CaYAlO$_{4}$ (space group I4mm) by derived from r2SCAN and from AFQMC on cohesion (with the RPA's size correction) -> cohesive energy per volume by AFQMC 0.580 eV/Å³
BeCN$_{2}$ (space group Pnma) by derived from r2SCAN and from AFQMC on cohesion (with the RPA's size correction) -> cohesive energy per volume by AFQMC 0.607 eV/Å³